ZnZr2N (R-3m) | DFT (r2SCAN) | E_f: -1.08 eV/atom
silver copper indium telluride AgCuIn2Te4 (I-42m), +1% (001) biaxial strain | PET-OMat-S (machine-learned potential) | volume per atom: 33.3 Å^3/atom